{"compound": "a-In-Ga-O (cation ratio In:Ga = 1:5)", "system": "O atom (bonded to 3 Ga; 2.48 Å from the defect) at an O vacancy (charge +2; the missing O was bonded to 3 Ga; nearest metals Ga at 1.7 Å, Ga at 2.1 Å, Ga at 2.2 Å, Ga at 2.5 Å and Ga at 3.3 Å)", "method": "HSE06 on r²SCAN geometries", "remark": "such values missed their lab check; a learned potential made the glass", "quadrupole coupling C_Q of ¹⁷O [MHz]": 4.06}
{"compound": "amorphous In-Ga-Zn oxide (In:Ga:Zn = 2:3:1)", "system": "O atom (bonded to 1 In and 2 Ga; 3.52 Å from the defect) at interstitial H (charge +1; as a hydroxyl; nearest metals Ga at 2.3 Å, Zn at 2.5 Å, In at 2.6 Å, Ga at 3.0 Å and In at 3.2 Å)", "method": "HSE06 on r²SCAN geometries", "remark": "such values missed their lab check; a learned potential made the glass", "quadrupole coupling C_Q of ¹⁷O [MHz]": 5.28}
{"compound": "a-In-Ga-O (cation ratio In:Ga = 2:1)", "system": "O atom (bonded to 4 In at 2.09 to 2.29 Å), pristine, quenched model 7", "method": "LAK on r²SCAN geometries", "remark": "such values missed their lab check; a learned potential made the glass", "quadrupole coupling C_Q of ¹⁷O [MHz]": 2.70}
{"compound": "a-In-Ga-O (cation ratio In:Ga = 1:2)", "system": "O atom (bonded to 1 In and 2 Ga at 1.82 to 2.08 Å), pristine, quenched model 3", "method": "LAK on r²SCAN geometries", "remark": "such values missed their lab check; a learned potential made the glass", "quadrupole coupling C_Q of ¹⁷O [MHz]": 3.99}
{"compound": "a-Ga-Zn-O (cation ratio Ga:Zn = 5:1)", "system": "O atom (bonded to 3 Ga; 3.03 Å from the defect) at an O vacancy (charge 0; the missing O was bonded to 3 Ga; nearest metals Ga at 1.4 Å, Ga at 1.6 Å, Ga at 2.6 Å, Ga at 3.3 Å and Ga at 3.3 Å)", "method": "HSE06 on r²SCAN geometries", "remark": "such values missed their lab check; a learned potential made the glass; includes a lasting rearrangement of the glass", "quadrupole coupling C_Q of ¹⁷O [MHz]": 2.97}
{"compound": "a-In-Zn-O (cation ratio In:Zn = 1:2)", "system": "O atom (bonded to 1 In and 3 Zn; 2.92 Å from the defect) at an O vacancy (charge +2; the missing O was bonded to 1 In and 3 Zn; nearest metals Zn at 2.0 Å, Zn at 2.1 Å, Zn at 2.5 Å, In at 2.8 Å and In at 2.9 Å)", "method": "r²SCAN", "remark": "such values missed their lab check; a learned potential made the glass; includes a lasting rearrangement of the glass", "quadrupole coupling C_Q of ¹⁷O [MHz]": 2.30, "field-gradient asymmetry η": 0.88}
{"compound": "a-In-Ga-O (cation ratio In:Ga = 1:1)", "system": "O atom (bonded to 2 In and 2 Ga at 1.98 to 2.54 Å), pristine, quenched model 5", "method": "LAK on r²SCAN geometries", "remark": "such values missed their lab check; a learned potential made the glass", "quadrupole coupling C_Q of ¹⁷O [MHz]": 2.45}
{"compound": "amorphous In-Ga-Zn oxide (In:Ga:Zn = 3:2:1)", "system": "O atom (bonded to 3 In and 1 Ga; 2.77 Å from the defect) at an O vacancy holding two H (charge 0; as two H on metals; the missing O was bonded to 3 In and 1 Ga; nearest metals In at 2.1 Å, Ga at 2.2 Å, In at 2.4 Å, In at 2.4 Å and Ga at 3.7 Å)", "method": "r²SCAN", "remark": "such values missed their lab check; a learned potential made the glass", "quadrupole coupling C_Q of ¹⁷O [MHz]": -2.02, "field-gradient asymmetry η": 0.47}
{"compound": "a-Ga-Zn-O (cation ratio Ga:Zn = 1:2)", "system": "O atom (bonded to 2 Ga and 2 Zn; 3.90 Å from the defect) at an O vacancy holding two H (charge +2; as one H on metal and a hydroxyl; the missing O was bonded to 2 Ga and 1 Zn; nearest metals Ga at 1.9 Å, Ga at 1.9 Å, Ga at 2.9 Å, Zn at 3.0 Å and Zn at 3.3 Å)", "method": "HSE06 on r²SCAN geometries", "remark": "such values missed their lab check; a learned potential made the glass", "quadrupole coupling C_Q of ¹⁷O [MHz]": 3.83}
{"compound": "a-In-Zn-O (cation ratio In:Zn = 1:5)", "system": "O atom (bonded to 4 Zn at 1.91 to 1.98 Å), pristine, quenched model 3", "method": "r²SCAN with semicore states", "remark": "such values missed their lab check; a learned potential made the glass", "quadrupole coupling C_Q of ¹⁷O [MHz]": 1.62}
{"compound": "amorphous indium gallium zinc oxide with an atomic ratio of In:Ga:Zn = 2:1:3", "system": "O atom (bonded to 1 In and 3 Zn; to 1 In and 2 Zn without the defect; 2.95 Å from the defect) at interstitial H (charge -1; as H on metal; nearest metals Zn at 1.7 Å, Zn at 1.7 Å, Zn at 2.6 Å, Zn at 2.7 Å and Zn at 3.0 Å)", "method": "HSE06 on r²SCAN geometries", "remark": "such values missed their lab check; a learned potential made the glass; usually not the lowest form at this charge; includes a lasting rearrangement of the glass", "quadrupole coupling C_Q of ¹⁷O [MHz]": 2.16}
{"compound": "a-In-Zn-O (cation ratio In:Zn = 2:1)", "system": "O atom (bonded to 2 In and 2 Zn at 2.01 to 2.42 Å), pristine, quenched model 8", "method": "LAK on r²SCAN geometries", "remark": "such values missed their lab check; a learned potential made the glass", "quadrupole coupling C_Q of ¹⁷O [MHz]": -2.38}
{"compound": "amorphous indium gallium zinc oxide with an atomic ratio of In:Ga:Zn = 1:4:1", "system": "O atom (bonded to 1 In, 2 Ga and 1 Zn; 3.20 Å from the defect) at interstitial H (charge -1; as a hydroxyl; nearest metals Ga at 2.5 Å, Ga at 2.6 Å, In at 2.8 Å, Ga at 2.8 Å and Ga at 3.6 Å)", "method": "HSE06 on r²SCAN geometries", "remark": "such values missed their lab check; a learned potential made the glass; metals trap two of the electrons, and in HSE06 such forms are almost never as stable as charge +1", "quadrupole coupling C_Q of ¹⁷O [MHz]": -2.04}
{"compound": "amorphous In-Ga-Zn oxide (In:Ga:Zn = 10:1:1)", "system": "O atom (bonded to 2 In and 1 Ga; 2.87 Å from the defect) at interstitial H (charge -1; as H on metal; nearest metals In at 1.8 Å, In at 2.8 Å, Zn at 2.9 Å, Ga at 3.2 Å and In at 3.2 Å)", "method": "HSE06 on r²SCAN geometries", "remark": "such values missed their lab check; a learned potential made the glass; usually not the lowest form at this charge; includes a lasting rearrangement of the glass", "quadrupole coupling C_Q of ¹⁷O [MHz]": 6.00}
{"compound": "am-In2O3", "system": "O atom (bonded to 4 In at 2.13 to 2.19 Å), pristine, quenched model 5", "method": "LAK on r²SCAN geometries", "remark": "such values missed their lab check; a learned potential made the glass", "quadrupole coupling C_Q of ¹⁷O [MHz]": -0.80}
{"compound": "a-Ga-Zn-O (cation ratio Ga:Zn = 1:1)", "system": "O atom (bonded to 1 Ga and 2 Zn; 3.05 Å from the defect) at an O vacancy (charge +2; the missing O was bonded to 1 Ga and 3 Zn; nearest metals Ga at 2.2 Å, Zn at 2.7 Å, Zn at 2.8 Å, Zn at 2.8 Å and Zn at 3.1 Å)", "method": "HSE06 on r²SCAN geometries", "remark": "such values missed their lab check; a learned potential made the glass; includes a lasting rearrangement of the glass", "quadrupole coupling C_Q of ¹⁷O [MHz]": 6.64}
{"compound": "a-In-Zn-O (cation ratio In:Zn = 5:1)", "system": "O atom (bonded to 3 In; 2.96 Å from the defect) at interstitial H (charge -1; as H on metal; nearest metals In at 1.8 Å, In at 2.1 Å, In at 2.8 Å, In at 3.1 Å and In at 3.2 Å)", "method": "HSE06 on r²SCAN geometries", "remark": "such values missed their lab check; a learned potential made the glass; usually not the lowest form at this charge", "quadrupole coupling C_Q of ¹⁷O [MHz]": 5.41}
{"compound": "a-Ga-Zn-O (cation ratio Ga:Zn = 1:5)", "system": "O atom (bonded to 1 Ga and 2 Zn; 2.64 Å from the defect) at an O vacancy with one H 2.3 Å away (charge -1; as H on metal; the missing O was bonded to 2 Ga and 1 Zn; the metals nearest to the vacant site are Ga at 1.6 Å, Ga at 1.8 Å, Zn at 2.5 Å, Zn at 2.9 Å and Zn at 3.3 Å)", "method": "HSE06 on r²SCAN geometries", "remark": "such values missed their lab check; a learned potential made the glass; metals trap two of the electrons, and in HSE06 such forms are almost never as stable as charge +1", "quadrupole coupling C_Q of ¹⁷O [MHz]": 5.00}
{"compound": "amorphous Ga-Zn oxide (Ga:Zn = 2:1)", "system": "O atom (bonded to 2 Ga and 1 Zn; to 2 Ga and 2 Zn without the defect; 2.83 Å from the defect) at an O vacancy (charge 0; the missing O was bonded to 2 Ga and 2 Zn; nearest metals Zn at 2.1 Å, Ga at 2.2 Å, Ga at 2.2 Å, Zn at 2.3 Å and Ga at 3.5 Å)", "method": "HSE06 on r²SCAN geometries", "remark": "such values missed their lab check; a learned potential made the glass", "quadrupole coupling C_Q of ¹⁷O [MHz]": 4.50}
{"compound": "amorphous indium gallium zinc oxide with an atomic ratio of In:Ga:Zn = 5:1:6", "system": "O atom (bonded to 3 In and 1 Zn at 2.12 to 2.20 Å), pristine, quenched model 6", "method": "r²SCAN with semicore states", "remark": "such values missed their lab check; a learned potential made the glass", "quadrupole coupling C_Q of ¹⁷O [MHz]": -2.51}
{"compound": "am-Ga2O3", "system": "O atom (bonded to 3 Ga at 1.81 to 1.99 Å), pristine, quenched model 7", "method": "r²SCAN with semicore states", "remark": "such values missed their lab check; a learned potential made the glass", "quadrupole coupling C_Q of ¹⁷O [MHz]": 4.64}
{"compound": "amorphous In-Ga-Zn oxide (In:Ga:Zn = 1:3:6)", "system": "O atom (bonded to 2 Ga and 1 Zn; 2.81 Å from the defect) at an O vacancy (charge +2; the missing O was bonded to 2 Ga and 2 Zn; nearest metals Zn at 2.1 Å, Ga at 2.5 Å, Zn at 2.5 Å, Ga at 3.3 Å and Ga at 3.3 Å)", "method": "HSE06 on r²SCAN geometries", "remark": "such values missed their lab check; a learned potential made the glass; includes a lasting rearrangement of the glass", "quadrupole coupling C_Q of ¹⁷O [MHz]": 4.89}
{"compound": "a-InGaZnO4 at a low density of 4.75 g/cm³", "system": "O atom (bonded to 3 Ga; 3.12 Å from the defect) at an O vacancy (charge +2; the missing O was bonded to 2 Ga and 2 Zn; nearest metals Ga at 1.7 Å, Zn at 2.1 Å, Ga at 2.5 Å, Zn at 2.7 Å and Ga at 3.1 Å)", "method": "LAK on r²SCAN geometries", "remark": "such values missed their lab check; a learned potential made the glass; includes a lasting rearrangement of the glass", "quadrupole coupling C_Q of ¹⁷O [MHz]": 4.34}
{"compound": "amorphous In-Ga-Zn oxide (In:Ga:Zn = 3:1:1)", "system": "O atom (bonded to 2 In and 1 Ga; 3.31 Å from the defect) at an O vacancy with one H 2.2 Å away (charge -1; as H on metal; the missing O was bonded to 4 In; the metals nearest to the vacant site are In at 1.8 Å, In at 2.0 Å, In at 2.4 Å, In at 2.6 Å and In at 3.7 Å)", "method": "LAK on r²SCAN geometries", "remark": "such values missed their lab check; a learned potential made the glass; it may ionize in a larger cell; metals trap two of the electrons, and in HSE06 such forms are almost never as stable as charge +1", "quadrupole coupling C_Q of ¹⁷O [MHz]": 4.15}